DFT results

At the rev-vdW-DF2 level, SiClI_ads → SiI_ads + Cl_ads on silicon-terminated CoSi2(111) (remark: not checked against measurements) shows a reaction energy at infinite separation of the adsorbed species of 0.01 eV.
According to r²SCAN, cobalt-doped Hf0.5Zr0.5O2, monoclinic P21/c polymorph, 6.25% cation-site substitution, 3.12% of O sites vacant as compensation (stress-free, one quasi-random Hf15Zr15Co2O62 cell) (remark: not checked against measurements) has an energy relative to the polar orthorhombic Pca2_1 phase of -57.7 meV per formula unit.
According to r²SCAN+rVV10 on r²SCAN geometries, cleavage through a sheet of Ag on Al sites in the (111) plane of Al (Fm-3m) (3.63 Ag per nm² or 1 per 4 primitive cells of the plane, neutral cell, cut between atomic planes 2.30 Å apart) (remark: not checked against measurements) has a relaxed work of separation W_sep (both surfaces combined) of 2.05 J m⁻².
At the r²SCAN level, an O atom (bonded to 1 In, 1 Ga and 1 Zn; 2.84 Å from the defect) at an O vacancy holding one H (charge -1; as H on metal; the missing O was bonded to 2 In, 1 Ga and 1 Zn; nearest metals In at 1.5 Å, In at 1.8 Å, In at 2.6 Å, In at 2.8 Å and Ga at 3.4 Å) in amorphous phase of In-Ga-Zn-O with 2:3:1 cation stoichiometry (remark: not checked against measurements; a learned potential made the glass; metals trap two of the electrons, and in HSE06 such forms are almost never as stable as charge +1; without the cell's charged background, about 0.2 eV higher per unit of positive charge; with the core hole its sign may differ) shows an initial-state O 1s core-level binding energy shift relative to the O average in the defect-free film of -0.05 eV and a defect-induced initial-state shift in the O 1s binding energy of the same atom of -0.07 eV.
According to PBEsol ΔSCF on r²SCAN+rVV10 geometries, an N atom (in C6H18N3Si; bonded to 2 C and Si; accepting an H bond from O; one of 3 alike) of reacted SiH(NMe2)3 (split into C6H18N3Si (on O) and H (on Ga)) on amorphous InGaZnO4 with 6.9 OH per nm² (coverage 0.86 per nm²) (remark: not checked against measurements; one small patch, and a learned potential made the glass; the surface is metastable, as it has a lower form; other products may be lower) has a N 1s binding energy shift with respect to N bound to 2 C and one Si in gaseous tris(dimethylamino)silane of -0.24 eV.
According to r²SCAN+rVV10//rev-vdW-DF2, the elementary step SiH4(ads) + F(ads) → SiH3(ads) + HF(ads) on the Si-terminated (110) surface of Mo3Si (remark: not checked against measurements) has a reaction energy at infinite separation of the adsorbed species of 1.15 eV.
At the GGA-PBEsol level, the Si(Al)–V(Al) center in aluminium arsenide (in the lowest form on its migration path) (remark: not checked against measurements) shows a minimum principal component of the elastic dipole tensor, charge state -2, Fermi level at the valence band maximum (positive for expansion) of -9.8 eV, an intermediate principal value of the elastic dipole tensor (positive = expansive) for charge state -2, Fermi level at the VBM of -9.3 eV and a largest eigenvalue of the defect force-dipole tensor at charge -2, with the Fermi level at the valence band edge (positive when the defect expands the lattice) of -8.6 eV.
At the rev-vdW-DF2 level, the band of the antisymmetric deformation of SiH3 bonded to Ge (2 modes per cell) at the reacting site before the step SiH3* → SiH* + H2(g) (at two bonded surface atoms (Ge-SiH3 and Ge-H)) on Si(110) with adsorbed H covering the rest of the surface (1.3 nm² cell) (remark: not checked against measurements) shows an infrared intensity I⊥ (per cell, field perpendicular to the surface plane) of 2.7 km/mol.
At the a collision-limit estimate on PBE0-D3(BJ) level, the gas-phase reaction GeH3(vinyl) → GeH3 + vinyl (remark: not checked against measurements) shows a log10 of the upper-bound first-order rate constant (s⁻¹) in the high-pressure limit at 200 °C of -19.8, a log10 of the upper-bound first-order rate constant (s⁻¹) in the high-pressure limit at 300 °C of -13.1 and a log10 of the upper-bound first-order rate constant (s⁻¹) in the high-pressure limit at 400 °C of -8.4.
At the r²SCAN level, an O atom (bonded to 3 In and 1 Zn; 2.88 Å from the defect) at interstitial H (charge +1; as a hydroxyl; nearest metals In at 2.5 Å, In at 2.6 Å, In at 2.7 Å, In at 2.7 Å and In at 3.0 Å) in amorphous phase of In-Ga-Zn-O with 5:1:3 cation stoichiometry (remark: not checked against measurements; a learned potential made the glass; without the cell's charged background, about 0.2 eV higher per unit of positive charge; with the core hole its sign may differ) shows an initial-state O 1s core-level binding energy shift relative to the O average in the defect-free film of 0.19 eV and a defect-induced initial-state shift in the O 1s binding energy of the same atom of 0.06 eV.
According to optB88-vdW//rev-vdW-DF2, the elementary step Al(CH3)2Cl2* → Al(CH3)2Cl* + Cl* at the Al/Ir-terminated (110) surface of IrAl (remark: the same calculation in rev-vdW-DF2 missed its lab check) has a reaction barrier measured from the adsorbed reactant of 0.22 eV.
At the PBE0-D3(BJ)//ωB97X-D3(BJ) level, the gas-phase ion-pair formation e⁻ + ScMe2 → ScMe⁺ + CH3⁻ + e⁻ (remark: not checked against measurements) shows a minimum energy thermochemically required for the reaction at 0 K of 8.79 eV.
According to HSE, the N_O-H complex near the amorphous Al2O3/bixbyite In2O3(001) interface (2.5 Å into the bixbyite In2O3 from interface 1) (remark: one site in one model; the passivant doesn't stay bonded at the defect) has a net magnetic moment (spin only) in charge state +2 of 0.00 Bohr magnetons.
According to ωB97M-V//ωB97X-D3(BJ), the gas-phase dissociation AlClBr2⁻ → AlBr2 + Cl⁻ (remark: not checked against measurements) has a dissociation energy at 0 K of 2.73 eV.
According to transition-state theory on rev-vdW-DF2//r²SCAN+rVV10, the reaction Cl* + H* → HCl(g) (recombinative desorption) at the two atoms of one dimer (Si-Cl and Si-H) on H-passivated Si0.75Ge0.25(001)-2×1, except at the reaction site, pseudomorphic to Si with −1.0% in-plane strain (2.36 nm² cell) (remark: r2SCAN+rVV10 missed its lab check on barriers; one random arrangement of the alloy; the products lie above the transition state; the saddle may be that of another motion) has a decadic logarithm of the kinetic constant for passing over the barrier, k in s⁻¹, at 400 °C of -4.2, a decadic logarithm of the kinetic constant for passing over the barrier, k in s⁻¹, at 600 °C of 0.2, a decadic logarithm of the kinetic constant for passing over the barrier, k in s⁻¹, at 800 °C of 2.9 and a decadic logarithm of the kinetic constant for passing over the barrier, k in s⁻¹, at 1000 °C of 4.8.
According to rev-vdW-DF2, CH3 on CH-precovered Rh(111) (4.0 CH/nm²) (1.01 nm² cell) has a minimum adsorbate–surface C–Rh distance of 2.09 angstrom and a r(C–H) within the adsorbate of 1.10 angstrom.